First-principles data

r2SCAN meta-GGA run on LaCu3Si2 (C2/m), (201) face finished: E_vac − E_F = 3.26 eV
r2SCAN+rVV10 run on Hg3OCl4 (P213), (100) face (remark: about 0.5 eV more on a face of like energy) finished: depth of the conduction band minimum below the vacuum level in semilocal DFT = 5.55 eV, semilocal IP = 7.43 eV
r2SCAN meta-GGA run on CuZr12Sn3O32 (I-43m) finished: average volume per atom = 11.2 A^3/atom
r2SCAN meta-GGA run on VNi15Al4 (P4/mmm) finished: average volume per atom = 10.9 A^3/atom
r2SCAN+rVV10 run on Ni2Te (P4/nmm), (102) face, spin polarization neglected finished: surface energy γ = 0.55 J m⁻²
r2SCAN meta-GGA run on Tl2Cu2GeTe4 (Ibam) finished: theoretical energy gap = 0.00 eV
r2SCAN meta-GGA run on Sc6FeSb2 (P-62m), (10-10) face finished: ΔE_ads of undissociated CH4 at the r²SCAN level = -0.17 eV
r2SCAN meta-GGA run on Fe5Co4 (I4/mmm), (107) surface finished: surface energy γ = 2.77 J m⁻²
HSE06 hybrid DFT run on calcite-type SrCO3 (R-3c) finished: total magnetic moment per atom = 0.00 μB per atom
r2SCAN+D4 run on orthorhombic GeSe finished: energy of exfoliation = 26.8 meV/Å², E_exf (no vdW term) = 13.38 meV/Å²
r2SCAN meta-GGA run on MgHfO3 (R3c), (01-12) face (remark: may be polar) finished: surface energy γ = 1.95 J m⁻²
HSE06 hybrid DFT run on MgZn2N2 (P-3m1) finished: theoretical energy gap = 1.45 eV
GGA-PBEsol run on Hf2SnC MAX phase (P63/mmc), (10-12) face finished: surface energy γ = 2.07 J m⁻²
r2SCAN+D4 run on AgC3O3N2H3S (P21/c) finished: density = 3.03 g/cc, E_hull (compound itself excluded from the hull) = 281 meV atom⁻¹
the study of a defect in HSE06 (with r2SCAN's lattice and size correction) run on Li2TaNbO6 (R3), Na_i center finished: donor ionisation energy E_C − E_D calculated with HSE06 = 0.67 eV, min(E_T − E_V, E_C − E_T) for the deepest defect level in HSE06 = 0.67 eV
HSE06 hybrid DFT run on tetragonal Ruddlesden-Popper Sr3Hf2O7 (I4/mmm) finished: average volume per atom = 14.7 A^3/atom
r2SCAN+U (on a learned potential's structures, which DFT didn't relax again where its forces were small, with any size correction from that potential's own relaxations) run on Ca3ScGaSi3O12 (Ia-3) finished: E_m (Cu_i, lowest-barrier path) = 1.23 eV
r2SCAN+rVV10 run on SrNiIn4 (Cmcm) finished: shear modulus μ = 33 GPa, Young's modulus (Y) = 85 GPa
HSE06 hybrid DFT run on Ba2InAlO5 (P63/mmc) finished: theoretical energy gap = 3.43 eV
r2SCAN+rVV10 run on Ag2CdZn (P4/mmm) finished: B_0 = 104 GPa
DD-r2SCANH with spin-orbit coupling run on MgIn2Se2S2 (R-3m) finished: theoretical energy gap = 2.59 eV
r2SCAN+rVV10, for its lowest face run on Ag2PbZnTe3S (Cm) finished: surface formation energy per unit area = 0.35 J m⁻², Φ = 4.96 eV
r2SCAN+rVV10 run on TlBC4N4 (I41/a), (213) surface finished: surface energy γ = 0.22 J m⁻²
GGA-PBEsol run on Sc4As3Se (Cmmm) finished: average volume per atom = 19.8 A^3/atom